Computed values

compound, symmetry, method, remark, total magnetic moment per atom [μB/atom]
Al3RbGeSb2, "C2/c, #15", HSE06, -, 0.00
AlCu3GeS5, "P1, #1", r2SCAN, -, 0.00
Nb3Ge2, P4/mbm, r2SCAN, -, 0.00
Sc-Co-Rh compound Sc2CoRh, "P4/mmm, #123", r2SCAN, -, 0.00
Sc2O3, Amm2, r2SCAN, -, 0.00
TaTiAuBaO6, "F-43m, #216", HSE06, -, 0.00
mercury zinc bromide (HgZnBr4), "R-3m, #166", r2SCAN+rVV10, -, 0.00
Mo6P5Te2, R3m, r2SCAN+D4, -, 0.00
Lu3O4Br, "Cmcm, #63", r2SCAN, -, 0.00
strontium nickel copper phosphide (SrNiCuP2), "I-4m2, #119", r2SCAN, -, 0.00
calcium bismuth oxide (CaBi3O7), "Pnma, #62", r2SCAN, -, 0.00
Na-Ca compound NaCa2, "P-3m1, #164", r2SCAN, the magnetic order is undecided, 0.05